DFT results

formula, space group, method, result
Cs2VO4H, Cmc21, DFT (r2SCAN), distance between the nearest oxygen and hydrogen atoms 1.20 Å; distance between the nearest vanadium and oxygen atoms 1.68 Å; distance between the nearest cesium and oxygen atoms 2.98 Å
SrIn7Sn4, "P-1, No. 2", DFT (r2SCAN), distance between the nearest indium and tin atoms 2.95 Å; nearest-neighbour spacing d(In–In) 2.96 Å; distance between the nearest strontium and tin atoms 3.46 Å
C6H18MgN4O12S2, "P-1, No. 2", r2SCAN+rVV10, distance between the nearest hydrogen and oxygen atoms 0.97 Å; distance between the nearest nitrogen and hydrogen atoms 1.02 Å; distance between the nearest hydrogen and carbon atoms 1.08 Å; distance between the nearest nitrogen and carbon atoms 1.33 Å; nearest-neighbour spacing d(C–C) 1.39 Å; distance between the nearest oxygen and sulfur atoms 1.47 Å
YScMgIn, "F-43m, No. 216", DFT (r2SCAN), distance between the nearest scandium and magnesium atoms 3.17 Å; distance between the nearest yttrium and indium atoms 3.17 Å; distance between the nearest yttrium and magnesium atoms 3.17 Å
K2Zn3S4, "Ibam, No. 72", DFT (r2SCAN), distance between the nearest zinc and sulfur atoms 2.31 Å; distance between the nearest potassium and sulfur atoms 3.31 Å
YMg3Pd12, "P4/mmm, No. 123", DFT (r2SCAN), distance between the nearest magnesium and palladium atoms 2.76 Å; nearest-neighbour spacing d(Pd–Pd) 2.76 Å; distance between the nearest yttrium and palladium atoms 2.83 Å
NaNiMnSe3, "P21/m, No. 11", DFT (r2SCAN), distance between the nearest nickel and selenium atoms 2.35 Å; distance between the nearest manganese and selenium atoms 2.54 Å; distance between the nearest sodium and selenium atoms 2.96 Å
CeHgBr6, P-31m, r2SCAN+rVV10, distance between the nearest cerium and bromine atoms 2.80 Å; distance between the nearest mercury and bromine atoms 2.82 Å
Na2NpGeO6, "P42/m, No. 84", r2SCAN+U, distance between the nearest germanium and oxygen atoms 1.76 Å; distance between the nearest neptunium and oxygen atoms 1.80 Å; distance between the nearest sodium and oxygen atoms 2.13 Å
Zr4SnC2As, P-6m2, DFT (r2SCAN), distance between the nearest zirconium and carbon atoms 2.33 Å; distance between the nearest zirconium and arsenic atoms 2.75 Å; distance between the nearest zirconium and tin atoms 3.11 Å
K2U2TiS6, C2/m, r2SCAN+rVV10, distance between the nearest titanium and sulfur atoms 2.54 Å; distance between the nearest uranium and sulfur atoms 2.72 Å; distance between the nearest potassium and sulfur atoms 3.15 Å
Ca4Pt7Ge6, Im-3m, DFT (r2SCAN), distance between the nearest platinum and germanium atoms 2.60 Å; distance between the nearest calcium and platinum atoms 3.00 Å
Sr2Zn7, "R-3m, No. 166", DFT (r2SCAN), nearest-neighbour spacing d(Zn–Zn) 2.62 Å; distance between the nearest strontium and zinc atoms 3.23 Å
DyPoBr, Pmmn, r2SCAN+rVV10, distance between the nearest dysprosium and bromine atoms 2.81 Å; distance between the nearest dysprosium and polonium atoms 3.10 Å
YSc2Fe9, R-3m, DFT (r2SCAN), nearest-neighbour spacing d(Fe–Fe) 2.46 Å; distance between the nearest scandium and iron atoms 2.91 Å; distance between the nearest yttrium and iron atoms 2.92 Å
Zr2Se3S3, Pm, r2SCAN+rVV10, nearest-neighbour spacing d(S–S) 2.08 Å; distance between the nearest selenium and sulfur atoms 2.22 Å; distance between the nearest zirconium and sulfur atoms 2.61 Å; distance between the nearest zirconium and selenium atoms 2.74 Å
Pu2Ti2O7, "C2/m, No. 12", r2SCAN+U, distance between the nearest titanium and oxygen atoms 1.83 Å; distance between the nearest plutonium and oxygen atoms 2.34 Å
La2Cu3Ag, "Fmmm, No. 69", DFT (r2SCAN), nearest-neighbour spacing d(Cu–Cu) 2.47 Å; distance between the nearest copper and silver atoms 2.62 Å; distance between the nearest lanthanum and copper atoms 3.12 Å; distance between the nearest lanthanum and silver atoms 3.20 Å
Na4Pm3PuS8, "R-3m, No. 166", DFT (r2SCAN), distance between the nearest plutonium and sulfur atoms 2.81 Å; distance between the nearest promethium and sulfur atoms 2.83 Å; distance between the nearest sodium and sulfur atoms 2.94 Å
Y2MgIr3Ga4, "P-4m2, No. 115", DFT (r2SCAN), distance between the nearest iridium and gallium atoms 2.48 Å; distance between the nearest magnesium and gallium atoms 2.59 Å; distance between the nearest yttrium and iridium atoms 3.06 Å
Sc3Pd2CuAl3, "P-62m, No. 189", DFT (r2SCAN), distance between the nearest copper and aluminum atoms 2.50 Å; distance between the nearest palladium and aluminum atoms 2.74 Å; distance between the nearest scandium and palladium atoms 2.78 Å
IrCu4Zn5, P4/mmm, DFT (r2SCAN), distance between the nearest copper and zinc atoms 2.53 Å; distance between the nearest iridium and zinc atoms 2.59 Å
RbLi3Hg4Br12, R32, r2SCAN+rVV10, distance between the nearest mercury and bromine atoms 2.54 Å; distance between the nearest lithium and bromine atoms 2.65 Å; distance between the nearest rubidium and bromine atoms 3.50 Å
Fe4SnP12, Im-3, DFT (r2SCAN), distance between the nearest iron and phosphorus atoms 2.27 Å; distance between the nearest tin and phosphorus atoms 3.00 Å